First-principles data

Q: What does MEAM (force field) give for A15 V$_{3}$Pt (+1.5% uniaxial strain along [110]) (remark: without LO-TO splitting)?
A: The highest zone-center phonon frequency is 268 cm-1.

Task: estimate the SevenNet-0+D3(BJ) (machine-learned potential) result for RbNaCdTe$_{2}$ in I$\bar{4}$m2 (remark: without LO-TO splitting).
Answer: highest zone-center phonon frequency 174 cm-1

Q: What does r2SCAN give for Sr2PtAl in R3m (+2% uniaxial strain along [11-20], other dimensions held) (remark: without LO-TO splitting)?
A: The highest zone-center phonon frequency is 287 cm-1.

Q: What does r2SCAN give for MgHfZnGa in Pmmm (+0.75% biaxial strain in the (010) plane) (remark: without LO-TO splitting)?
A: The highest zone-center phonon frequency is 294 cm-1.